Computed values

Calculations on the reaction H(g) + Cl* → HCl(g) (abstraction by a radical) at a surface Si atom on Cl-terminated Si(001)-(2×1) with a subsurface C neighbour (one atom, just below the reaction site) (2.36 nm² simulation cell) with rev-vdW-DF2//r²SCAN+rVV10 (remark: not checked against measurements) yield an E_ads before reaction (negative = bound) of -0.07 eV, a reaction energy ΔE, separated reactants → separated products of -0.50 eV, a reaction energy from separated reactants to adsorbed products, before desorption of -0.74 eV and a desorption energy of the gaseous product of 0.24 eV. Calculations on the reaction O-H* + SiH3(NiPr2) → O-SiH3* + HNiPr2 (first ligand exchange) on amorphous InGaZnO4 with 6.9 OH per nm² (1.16 nm² cell) with ωB97M-V//r²SCAN+rVV10 (remark: not checked against measurements; one patch of a glass that a learned potential made) yield an E_ads before reaction (negative = bound) of -0.97 eV, a reaction energy ΔE, separated reactants → separated products of -0.77 eV and an E(separated products, best site found) − E(separated reactants) of -0.91 eV. With HSE06-D3(BJ)//r²SCAN+rVV10, we obtain for the reaction O-Ru(C5H5)* + HCOOH → O-Ru(O2CH)* + CpH (co-reactant's ligand exchange; following O-H* + RuCp2 → O-Ru(C5H5)* + CpH; the grafted Ru is bonded to one O and one OH of the surface) on α-cristobalite SiO2(101) with 4.9 single silanols per nm² (1.63 nm² cell) (remark: not checked against measurements) an E_ads before reaction (negative = bound) of -0.97 eV. Calculations on the reaction GeH4(g) → GeH3* + H* (dissociative adsorption; GeH3 goes to the N atom and H to the Ga atom) at two bonded surface atoms (bare Ga and bare N) on clean GaN(10-10) surface (1.32 nm² simulation cell) with ωB97M-V//r²SCAN+rVV10 (remark: not checked against measurements) yield an E_ads before reaction (negative = bound) of -0.46 eV, a reaction energy relative to the separated reactants of -2.09 eV and a product energy referenced to the separated reactants, at the energetically preferred site found of -2.41 eV. With r²SCAN+rVV10, we obtain for the ligand transfer F* + Hhfac → hfac* + HF, which hands hfac to a top Zn atom (originally bonded to 4 F and 1 O) on fluorine-passivated wurtzite ZnO(10-10) with 11.9 fluorine atoms per nm² (in-plane supercell area: 1.34 nm2) (remark: not checked against measurements; the surface is metastable, as it has a lower form) an E_ads before reaction (negative = bound) of -0.98 eV, an overall reaction energy, separated reactants to separated products of -0.37 eV, a reaction energy from the separated reactants to the adsorbed products, before desorption of -0.81 eV and a product desorption energy of 0.44 eV. Calculations on the reaction N-H* + Si2Cl6 → N-Si(SiCl3)Cl2* + HCl (first ligand exchange; SiCl3 = trichlorosilyl) on NH2/H-terminated Si(100)-(2×1) (one of each per dimer, all NH2 on the same side of the dimer row) (computational cell spanning 1.18 nm^2) with rev-vdW-DF2//r²SCAN+rVV10 (remark: not checked against measurements) yield an adsorption energy E_ads of the reactant (negative = exothermic) of -0.72 eV, an overall reaction energy ΔE (isolated reactants → isolated products) of -0.26 eV, a reaction energy from isolated reactants to adsorbed products (before desorption) of -1.09 eV and a desorption energy of the gas-phase product of 0.83 eV. Calculations on the reaction N-Hf(NEtMe)3* + NH3 → N-Hf(NH2)(NEtMe)2* + HNEtMe (co-reactant's ligand exchange; following N-H* + Hf(NEtMe)4 → N-Hf(NEtMe)3* + HNEtMe; the grafted Hf is bonded to one NH and one NH2 of the surface) on β-phase Si3N4(0001) with surface group densities of 6.0 nm⁻² (NH2) and 6.0 nm⁻² (NH) (1.50 nm² simulation cell) with ωB97M-V//r²SCAN+rVV10 (remark: not checked against measurements) yield an E_ads before reaction (negative = bound) of -0.62 eV, a reaction energy ΔE, separated reactants → separated products of 0.19 eV, an E(separated products, best site found) − E(separated reactants) of -0.10 eV, a reaction energy from separated reactants to adsorbed products, before desorption of -0.02 eV and a desorption energy of the gaseous product of 0.21 eV. Calculations on the ligand transfer F* + Hhfac → hfac* + HF, which hands hfac to a top Hf atom (originally bonded to 6 F) on HfF4(100) (in-plane supercell area: 1.52 nm2) with RPBE//r²SCAN+rVV10 (remark: not checked against measurements) yield an E_ads before reaction (negative = bound) of 0.32 eV, an overall reaction energy, separated reactants to separated products of 0.52 eV, a reaction energy from the separated reactants to the adsorbed products, before desorption of 0.66 eV and a product desorption energy of -0.14 eV. With ωB97M-V//r²SCAN+rVV10, we obtain for the etch step CHF3(g) → CF2 (near the surface, with no covalent bond to it) + F (on 1 Al) + H (on 1 O) (CHF3 breaking its C-F bond) on unmodified α-Al2O3(0001) surface (in-plane supercell area: 1.37 nm2) (remark: not checked against measurements) an E_ads before reaction (negative = bound) of -0.81 eV and a reaction energy from the separated reactants to the product of -0.23 eV. Calculations on the ligand transfer F* + Al(C2H5)3 → C2H5* + AlF(C2H5)2, which hands C2H5 to a top Hf atom (originally bonded to 5 F and 1 O) on amorphous HfO2 with 6.7 F per nm² (1.19 nm² cell) with RPBE//r²SCAN+rVV10 (remark: not checked against measurements; one patch of a glass that a learned potential made; the surface is metastable, as it has a lower form) yield an E_ads before reaction (negative = bound) of 0.12 eV, an overall reaction energy, separated reactants to separated products of 0.27 eV, a reaction energy from the separated reactants to the adsorbed products, before desorption of -0.24 eV and a product desorption energy of 0.51 eV. Calculations on the reaction H2(g) + Cl* → H* + HCl(g) (exchange with a surface group; the two bonds swap partners) at a surface Si atom on Cl-terminated Si(001)-(2×1) with a subsurface P neighbour (one atom, just below the reaction site) (2.36 nm² simulation cell) with rev-vdW-DF2//r²SCAN+rVV10 (remark: not checked against measurements) yield an E_ads before reaction (negative = bound) of -0.04 eV, a reaction energy ΔE, separated reactants → separated products of 0.78 eV, a reaction energy from separated reactants to adsorbed products, before desorption of 0.61 eV and a desorption energy of the gaseous product of 0.17 eV. With rev-vdW-DF2//r²SCAN+rVV10, we obtain for the etch step (*Ge)3Ge(OH) + HF(g) → (*Ge)2GeF(OH) + *GeH (HF breaking the Ge-Ge back bond) on H-terminated Ge(111) (one H per surface Ge atom) (lateral cell size: 1.25 nm²) (remark: not checked against measurements; a structure isn't fully relaxed) an adsorption energy E_ads before reaction (negative = exothermic) of -0.54 eV and a reaction energy from separated reactants to product of 0.35 eV.